Calculated properties

Cu in Fm-3m, solute In on the (111) surface, unreconstructed, with the A step (close-packed, with a square microfacet), on the vicinal (557) surface with terraces 12.4 Å wide, one In per 7.6 Å of step, with In attached to the step as an adatom / GGA-PBEsol / z − z(unrelaxed step edge) 0.16 angstrom / lateral distance from the unrelaxed step edge (positive towards the lower terrace) 2.28 angstrom / shortest indium-copper distance 2.64 angstrom